Computed values

When the Sc-P pair (ScSi–PC) in 4H-carborundum (4H polytype, charge +1, spin 1/2, on the quasi-cubic site of C and the quasi-cubic site of Si, about Cs symmetry, nucleus: Sc with 4 C at 2.07 to 2.37 Å and 1 P at 2.43 Å, part of the defect, 2.14 Å from the atom with the most spin) is calculated with HSE, the ∫(ρ↑ − ρ↓) dV over the atom's Voronoi cell is 0.093 electrons, the PAW-sphere s spin population of the atom is 0.004 electrons, the site-projected net spin of p character (PAW sphere) is 0.031 electrons and the d-orbital spin population in the atom's PAW sphere is 0.090 electrons.
When the Cu-La pair (Cu$_{i}$–La$_{Hf}$) in m-hafnium(IV) oxide (charge +1, spin 1/2, about C1 symmetry, nucleus: Cu with 4 O at 1.91 to 1.92 Å and 2 Hf at 2.56 Å, part of the defect and with the most spin) is calculated with DD-PBE0 on HSE06 geometries, the ∫(ρ↑ − ρ↓) dV over the atom's Voronoi cell is 0.618 electrons.